Calculated properties

When a C atom (bonded to O and Co) of intact adsorbed CoCp(CO)2 on clean monoclinic HfO2(-111) surface (at a coverage of 0.76/nm²) is calculated with HSE06 ΔSCF on r2SCAN+rVV10 geometries (remark: its lab check passed, but had no case like this; less sure, as electrons probably drifted into a level that the hole pulls down), the core-level C 1s binding energy (from the vacuum level of the adsorbate-free surface, calibrated to one measured line) is 291.91 eV.
When the reaction Si-H* + Zr(NMe2)4 → Si-Zr(NMe2)3* + HNMe2 (ligand exchange on a hydrogen-ended surface) on Si(111):H (one H per top-layer Si) (lateral cell size 1.15 nm²) is calculated with HSE06-D3(BJ)//r2SCAN+rVV10 (remark: its k-points omit Γ, so the gap may be too wide), the calculated gap of the thin slab with its surface states (before the step) is 1.85 eV, the highest occupied level of the slab (before the step, relative to vacuum) is -5.28 eV, the lowest unoccupied level of the slab (before the step, relative to vacuum) is -3.43 eV, the calculated gap of the thin slab with its surface states (at the transition state) is 1.84 eV, the calculated gap of the thin slab with its surface states (after the step, with any gaseous product gone) is 1.84 eV and the highest occupied level of the slab (after the step, with any gaseous product gone, relative to vacuum) is -4.25 eV.
We ran PW6B95-D3(BJ)//ωB97X-D3(BJ) on the gas-phase proton-transfer reaction YCl3 + HCOOH → Y(HCOO)Cl2 + HCl (remark: the same calculation in ωB97M-V missed its lab check on activation energies; the saddle lies below the separated products) and found that its activation enthalpy at 298 K (from separated reactants, singlet path) is -73.1 kJ/mol.
We ran rev-vdW-DF2 on CC(O)CC(CF2)O adsorbed on the Al/Cu-terminated (001) surface of η2-CuAl, indexed with b < c < a and found that its net Bader charge on the adsorbate is -3.34 e, its work function change on adsorption (one adsorbate per 1.23 nm²) is 0.75 eV and its highest harmonic wavenumber of the adsorbate is 1535 cm-1.
When a Ga atom (neighbours O at 1.80, 1.87, 1.87 and 1.88 Å; nearest metal Ga at 3.15 Å; 2.41 Å from the defect) at interstitial H (charge +1; as a hydroxyl; nearest metals Zn at 2.3 Å, Zn at 2.4 Å, Ga at 2.4 Å, Ga at 2.5 Å and In at 3.0 Å) in amorphous phase of In-Ga-Zn-O with 2:3:1 cation stoichiometry is calculated with HSE06 ΔSCF on r2SCAN geometries (remark: not checked against measurements; a learned potential made the glass; without the cell's charged background, about 0.2 eV higher per unit of positive charge), the core-level Ga 2p binding-energy shift (relative to its element's mean in the defect-free film) is 0.43 eV.
When an In atom (bonded to 5 O at 2.11 to 2.20 Å) in amorphous phase of In-Ga-Zn-O with 2:1:2 cation stoichiometry (pristine, quenched model 5) is calculated with LAK on r2SCAN geometries (remark: such values missed their lab check, which had only other elements; a learned potential made the glass; the sign means little, as η is near 1), the quadrupole coupling C_Q of ¹¹⁵In is 193 MHz.
We ran LAK ΔSCF on r2SCAN geometries on an O atom (neighbours Ga at 1.97 Å (which has 4 O), Zn at 1.99 Å (4 O), In at 2.18 Å (5 O), In at 2.22 Å (6 O); 2.63 Å from the defect) at an O vacancy holding one H (charge +1; as H on metal; the missing O was bonded to 1 In, 1 Ga and 1 Zn; nearest metals Ga at 1.7 Å, In at 2.0 Å, Zn at 3.2 Å, Ga at 3.2 Å and In at 3.7 Å) in amorphous phase of In-Ga-Zn-O with 3:2:1 cation stoichiometry (remark: not checked against measurements; a learned potential made the glass; includes a lasting rearrangement of the glass; without the cell's charged background, about 0.2 eV higher per unit of positive charge) and found that its core-level O 1s binding-energy shift (relative to its element's mean in the defect-free film) is 0.40 eV.
We ran HSE06 hybrid DFT on tetragonal P42/nmc HfO2 with Sr and W substituting 6.25% and 6.25% of the cations, respectively (fully relaxed, single Hf28Sr2W2O64 SQS) (remark: not checked against measurements; the tetragonal cell is distorted, and is tetragonal only on average) and found that its calculated band gap (counting any defect levels) is 4.35 eV.